Simulation summary

PBE0-D3(BJ)/SMD//B3LYP-D4 predicts that the reaction in water in which HO₂⁻ retains its O–O bond while cleaving the Hf–O bond of a Hf(OH)₃-OHf(OH)₃ cluster used to model HfO₂ (explicit solvation by 3 further H2O, 1 mol dm⁻³ etchant, mechanism in which the metal first coordinates the new ligand) (remark: this method missed its lab check; in ωB97M-V/SMD it lies below a neighboring minimum, so is no barrier from that side; includes the metal's uptake of water; the metal may hold too few waters; forms with a further bridge, which can be much lower, were left out) has a Gibbs energy of the first transition state relative to the separated reactants (Hf-O forms, 25 °C) of -88.9 kJ/mol and a Gibbs energy of the second transition state relative to the separated reactants (H transfer, 25 °C) of -120.2 kJ/mol.
r2SCAN-D4/SMD//B3LYP-D4 gives aqueous-phase rupture of the Si–O linkage by H2O, facilitated by H₃PO₄, in gallium silicate modeled as the cluster Si(OH)₃-OGa(OH)₂(H₂O) (3 additional explicit water molecules, 1 M etchant, associative mechanism) (remark: this method missed its lab check; in ωB97M-V/SMD it lies below a neighboring minimum, so is no barrier from that side; includes the metal's uptake of water; the metal may hold too few waters; forms with a further bridge, which can be much lower, were left out) a Gibbs energy of the first transition state relative to the separated reactants (Si-O forms, 25 °C) of 32.3 kJ/mol.
PBE0-D3(BJ)/SMD//B3LYP-D4 gives the rupture of the silicon-silicon bond in SiH(OSiH₃)₂-SiH₃ (a molecular model of native oxide on Si) on attack by the HF₂⁻ ion in water (3 additional explicit water molecules, 1 M etchant, associative mechanism) (remark: this method missed its lab check; no saddle was found, so a constrained structure stands in for it) a Gibbs energy of the first transition state relative to the separated reactants (Si-F forms and H transfer, 25 °C) of 55.0 kJ/mol and a Gibbs energy of the second transition state relative to the separated reactants (Si-Si breaks, 25 °C) of 66.1 kJ/mol.
r2SCAN-D4/SMD//B3LYP-D4 predicts that the Si-Si oxidation step for SiGe in aqueous H₂O₂ (cluster model: SiH₂(OH)-Si(GeH₃)₃) (multistep oxidation in 1 M etchant with 3 extra explicit solvent waters) (remark: this method missed its lab check; in ωB97M-V/SMD it lies below a neighboring minimum, so is no barrier from that side) has a Gibbs energy of the first transition state relative to the separated reactants (Si-O forms and 2 H transfers, 25 °C) of 63.0 kJ/mol and a Gibbs energy of the second transition state relative to the separated reactants (2 H transfers, 25 °C) of 63.6 kJ/mol.
ωB97M-V/C-PCM//B3LYP-D4 predicts that wet-chemical oxidation of the Ge–Ge bond in the germanium model GeH(OH)₂-GeH₃ with aqueous H₂O₂ as the oxidant (multistep oxidation in 1 M etchant with 3 extra explicit solvent waters) (remark: this method missed its lab check; in ωB97M-V/SMD it lies below a neighboring minimum, so is no barrier from that side) has a Gibbs energy of the first transition state relative to the separated reactants (Ge-O forms and 2 H transfers, 25 °C) of 82.8 kJ/mol.
PBE0-D3(BJ)/SMD//B3LYP-D4 predicts that the Si–H bond-breaking reaction of Si(OSiH₃)(SiH₃)₂–H, a cluster model for native SiO_x on Si, with HF₂⁻(aq) (3 additional explicit water molecules, 1 M etchant, associative mechanism) (remark: this method missed its lab check; no saddle was found, so a constrained structure stands in for it) has a Gibbs energy of the first transition state relative to the separated reactants (Si-F forms, 25 °C) of 88.3 kJ/mol.
ωB97M-V/C-PCM//B3LYP-D4 predicts that the aqueous cleavage of the Ge-O bond of GeCl3-OGeH3 (a cluster model of GeO2) by F⁻ (3 further explicit waters, etchant at 1 mol/L, associative path) (remark: this method missed its lab check; in ωB97M-V/SMD it lies below a neighboring minimum, so is no barrier from that side) has a Gibbs energy of the first transition state relative to the separated reactants (Ge-F forms, 25 °C) of 45.2 kJ/mol.
ωB97M-V/SMD//B3LYP-D4 predicts that the aqueous cleavage of the Ge-O bond of GeF3-OGe(OH)3 (a cluster model of GeO2) by H2O2 (keeping its O-O bond) (3 further explicit waters, etchant at 1 mol/L, associative path) (remark: this method missed its lab check; no saddle was found, so a constrained structure stands in for it; in ωB97M-V/SMD it lies below a neighboring minimum, so is no barrier from that side) has a Gibbs energy of the first transition state relative to the separated reactants (Ge-O forms, 25 °C) of 23.3 kJ/mol.
ωB97M-V/C-PCM//B3LYP-D4 gives the Ge-Ge bond-breaking attack of HF₂⁻(aq) on the GeH₂F-GeH₃ cluster model of germanium (3 additional explicit water molecules, 1 M etchant, associative mechanism) (remark: this method missed its lab check; no saddle was found, so a constrained structure stands in for it) a Gibbs energy of the first transition state relative to the separated reactants (Ge-F forms, 25 °C) of 40.6 kJ/mol.
PBE0-D3(BJ)/SMD//B3LYP-D4 predicts that the aqueous cleavage of the Si-H bond of Si-H at a corner of a ten-atom cage cut from silicon and capped with H, as on a (111) face (a cluster model of silicon) by water (neat H₂O, associative path, 3 added explicit H₂O) (remark: this method missed its lab check; in ωB97M-V/SMD it lies below a neighboring minimum, so is no barrier from that side) has a Gibbs energy of the first transition state relative to the separated reactants (Si-O forms and 2 H transfers, 25 °C) of 106.2 kJ/mol.
DLPNO-CCSD(T)/CBS//B3LYP-D4 plus ωB97M-V/SMD solvation gives the hydrolysis of the Si–C bond of Si(OH)₃-CH₃ (a low-k organosilicate cluster model) in aqueous solution (neat H₂O, associative path, 3 added explicit H₂O) (remark: this method missed its lab check; in ωB97M-V/SMD it lies below a neighboring minimum, so is no barrier from that side) a Gibbs energy of the first transition state relative to the separated reactants (Si-O forms and 2 H transfers, 25 °C) of 121.6 kJ/mol.
ωB97M-V/SMD//B3LYP-D4 gives the aqueous cleavage of the Si-Si bond of SiH2-Si on an edge of a ten-atom cage cut from silicon and capped with H, as on a (100) face (a cluster model of silicon) by water (3 further explicit waters, in pure water, direct path with no adduct) (remark: this method missed its lab check; no saddle was found, so a constrained structure stands in for it) a Gibbs energy of the first transition state relative to the separated reactants (Si-O forms, Si-Si breaks and 2 H transfers, 25 °C) of 121.6 kJ/mol.
PBE0-D3(BJ)/SMD//B3LYP-D4 predicts that the wet-etch step in which HF in water breaks the Si-Ge bond of the SiGe cluster model SiH₂(OH)-GeH₃ (3 additional explicit water molecules, 1 M etchant, associative mechanism) (remark: this method missed its lab check; in ωB97M-V/SMD it lies below a neighboring minimum, so is no barrier from that side) has a Gibbs energy of the first transition state relative to the separated reactants (Si-F forms and 2 H transfers, 25 °C) of 53.9 kJ/mol and a Gibbs energy of the third transition state relative to the separated reactants (2 H transfers, 25 °C) of 47.4 kJ/mol.
ωB97M-V/SMD//B3LYP-D4 predicts that the aqueous cleavage of the Ge-Ge bond of GeH(GeH3)F-GeH3 (a cluster model of germanium) by water (3 further explicit waters, in pure water, associative path) (remark: this method missed its lab check; no saddle was found, so a constrained structure stands in for it; in ωB97M-V/SMD it lies below a neighboring minimum, so is no barrier from that side) has a Gibbs energy of the first transition state relative to the separated reactants (Ge-O forms, 25 °C) of 19.2 kJ/mol.
LC-ωPBE-D3(BJ)/SMD//B3LYP-D4 predicts that the wet-etch step in which H₃PO₄ in water breaks the Si-O bond of the SiO₂ cluster model Si(OSiH₃)(OH)F-OSiH₃ (3 additional explicit water molecules, 1 M etchant, associative mechanism) (remark: this method missed its lab check; in ωB97M-V/SMD it lies below a neighboring minimum, so is no barrier from that side) has a Gibbs energy of the first transition state relative to the separated reactants (Si-O forms, 25 °C) of 31.8 kJ/mol.
ωB97M-V/C-PCM//B3LYP-D4 predicts that the aqueous cleavage of the Ge-F bond of [GeF5-F]²⁻ by OH⁻ (explicit solvation by 3 extra waters, 1 molar etchant, dissociative channel) (remark: this method missed its lab check; no saddle was found, so a constrained structure stands in for it; continuum solvation is poor at so high a charge) has a Gibbs energy of the first transition state relative to the separated reactants (Ge-F breaks, 25 °C) of 156.3 kJ/mol and a Gibbs energy of the second transition state relative to the separated reactants (Ge-O forms and H transfer, 25 °C) of 148.8 kJ/mol.
ωB97M-V/C-PCM//B3LYP-D4 predicts that the wet-etch reaction in which liquid water breaks the Si-Si bond of silicon modeled as a Si(OH)₃-SiH₃ cluster (1 further explicit water, in pure water, associative path) (remark: this method missed its lab check; in ωB97M-V/SMD it lies below a neighboring minimum, so is no barrier from that side) has a Gibbs energy of the first transition state relative to the separated reactants (Si-O forms, 25 °C) of 66.1 kJ/mol.
PBE0-D3(BJ)/SMD//B3LYP-D4 gives the cleavage of the Si–O bond by aqueous F⁻ in the SiF₃-OSi(OSiH₃)₃ cluster model of SiO₂ (3 additional explicit water molecules, 1 M etchant, associative mechanism) (remark: this method missed its lab check; no saddle was found, so a constrained structure stands in for it) a Gibbs energy of the first transition state relative to the separated reactants (Si-F forms, 25 °C) of 35.4 kJ/mol.
ωB97M-V/SMD//B3LYP-D4 gives the aqueous cleavage of the Si-Sn bond of SiF3-SnH3 (a cluster model of SiGeSn) by F⁻ (3 further explicit waters, etchant at 1 mol/L, associative path) (remark: this method missed its lab check; no saddle was found, so a constrained structure stands in for it) a Gibbs energy of the first transition state relative to the separated reactants (Si-F forms, 25 °C) of 28.2 kJ/mol.
PBE0-D3(BJ)/SMD//B3LYP-D4 predicts that H₃PO₄-mediated Si–N bond cleavage in the Si(NH₂)F₂-NHSiH₃ cluster model of SiN_x in water (3 additional explicit water molecules, 1 M etchant, associative mechanism) (remark: this method missed its lab check; the vibrations don't confirm a saddle) has a Gibbs energy of the first transition state relative to the separated reactants (Si-O forms, 25 °C) of 27.7 kJ/mol.
ωB97M-V/SMD//B3LYP-D4 predicts that the aqueous oxidation of the Ga-As bond of Ga(OH)2(H2O)-AsH2 (a cluster model of GaAs) by H2O2 (1 further explicit water, etchant at 1 mol/L, multistep oxidation) (remark: this method missed its lab check; probably too high, as this functional overestimates saddles with a long O-O bond; includes the metal's uptake of water; the metal may hold too few waters) has a Gibbs energy of the first transition state relative to the separated reactants (As-O forms, O-O breaks and 2 H transfers, 25 °C) of 117.2 kJ/mol.
DLPNO-CCSD(T)/CBS//B3LYP-D4 plus ωB97M-V/SMD solvation predicts that the aqueous oxidation of the Si-H bond of Si(OSiH3)3-H (a cluster model of silicon's native oxide) by H2O2 (multistep oxidation in 1 M etchant with 3 extra explicit solvent waters) (remark: this method missed its lab check; in ωB97M-V/SMD it lies below a neighboring minimum, so is no barrier from that side) has a Gibbs energy of the first transition state relative to the separated reactants (Si-O forms and 2 H transfers, 25 °C) of 98.2 kJ/mol.
ωB97M-V/SMD//B3LYP-D4 gives Si-Si bond oxidation by H₂O₂ in water (silicon cluster model Si(OH)₂F-SiH₃) (multistep oxidation in 1 M etchant with 3 extra explicit solvent waters) (remark: this method missed its lab check; in ωB97M-V/SMD it lies below a neighboring minimum, so is no barrier from that side) a Gibbs energy of the first transition state relative to the separated reactants (Si-O forms and H transfer, 25 °C) of 46.4 kJ/mol.
LC-ωPBE-D3(BJ)/SMD//B3LYP-D4 gives Si–Si oxidation in SiHF₂–SiH₃ (Si cluster model) by CH3COOOH(aq) (multistep oxidation in 1 M etchant with 3 extra explicit solvent waters) (remark: this method missed its lab check; in ωB97M-V/SMD it lies below a neighboring minimum, so is no barrier from that side) a Gibbs energy of the first transition state relative to the separated reactants (Si-O forms and H transfer, 25 °C) of 28.5 kJ/mol.
DLPNO-CCSD(T)/CBS//B3LYP-D4 plus ωB97M-V/SMD solvation gives the wet-etch step in which NH₃ in water breaks the Si-O bond of the SiO₂ cluster model SiF₃-OSiH₃ (3 additional explicit water molecules, 1 M etchant, associative mechanism) (remark: this method missed its lab check; no saddle was found, so a constrained structure stands in for it) a Gibbs energy of the first transition state relative to the separated reactants (Si-O forms, 25 °C) of 36.1 kJ/mol.
DLPNO-CCSD(T)/CBS//B3LYP-D4 plus ωB97M-V/SMD solvation gives the acidic hydrolysis of SiH₂(SiH₃)–Cl (a cluster model for Si after halogen-based etching) at its Si–Cl bond by H₃O⁺ in water (3 additional explicit water molecules, 1 M etchant, associative mechanism) (remark: this method missed its lab check; no saddle was found, so a constrained structure stands in for it; probably too high, as the hydronium must stay beside the bond) a Gibbs energy of the first transition state relative to the separated reactants (Si-O forms, 25 °C) of 57.2 kJ/mol.
LC-ωPBE-D3(BJ)/SMD//B3LYP-D4 predicts that the aqueous cleavage of the Si-F bond of Si(OSiH3)3-F (a cluster model of fluorinated SiO2) by H3PO4 (3 additional explicit water molecules, 1 M etchant, associative mechanism) (remark: this method missed its lab check; in ωB97M-V/SMD it lies below a neighboring minimum, so is no barrier from that side) has a Gibbs energy of the first transition state relative to the separated reactants (Si-O forms, 25 °C) of 47.6 kJ/mol.
ωB97M-V/SMD//B3LYP-D4 gives the aqueous cleavage of the Si-Si bond of SiF-Si at a corner of a ten-atom cage cut from silicon and capped with H, as on a (111) face (a cluster model of silicon) by F⁻ (3 further explicit waters, etchant at 1 mol/L, associative path) (remark: this method missed its lab check; in ωB97M-V/SMD it lies below a neighboring minimum, so is no barrier from that side) a Gibbs energy of the first transition state relative to the separated reactants (Si-F forms, 25 °C) of 30.1 kJ/mol.
r2SCAN-D4/SMD//B3LYP-D4 gives the aqueous oxidation of the Si-H bond of Si-H at a corner of a ten-atom cage cut from silicon and capped with H, as on a (111) face (a cluster model of silicon) by H2O2 (multistep oxidation in 1 M etchant with 3 extra explicit solvent waters) (remark: this method missed its lab check; in ωB97M-V/SMD it lies below a neighboring minimum, so is no barrier from that side) a Gibbs energy of the first transition state relative to the separated reactants (Si-O forms and 2 H transfers, 25 °C) of 88.0 kJ/mol.
ωB97M-V/SMD//B3LYP-D4 gives the aqueous cleavage of the Si-Cl bond of Si(SiH3)3-Cl (a cluster model of silicon after a halogen's etch) by F⁻ (6 further explicit waters, etchant at 1 mol/L, associative path) (remark: this method missed its lab check; no saddle was found, so a constrained structure stands in for it) a Gibbs energy of the first transition state relative to the separated reactants (Si-F forms, 25 °C) of 22.5 kJ/mol and a Gibbs energy of the second transition state relative to the separated reactants (Si-Cl breaks, 25 °C) of 24.4 kJ/mol.
PBE0-D3(BJ)/SMD//B3LYP-D4 predicts that the aqueous cleavage of the Si-N bond of Si(NH2)F2-NH2 (a cluster model of silicon nitride) by acid hydrolysis with H3O⁺ (3 further explicit waters, etchant at 1 mol/L, associative path) (remark: this method missed its lab check; no saddle was found, so a constrained structure stands in for it; in ωB97M-V/SMD it lies below a neighboring minimum, so is no barrier from that side) has a Gibbs energy of the first transition state relative to the separated reactants (Si-O forms, 25 °C) of 25.4 kJ/mol.
PBE0-D3(BJ)/SMD//B3LYP-D4 predicts that OH⁻ attack on a Ge(SiH₃)₂(OH)-SiH₃ cluster representing SiGe with Ge–Si bond rupture in aqueous medium (3 extra explicit H2O, [etchant] = 1 M, direct route, no adduct) (remark: this method missed its lab check; no saddle was found, so a constrained structure stands in for it) has a Gibbs energy of the first transition state relative to the separated reactants (Ge-O forms, Ge-Si breaks and H transfer, 25 °C) of 92.4 kJ/mol.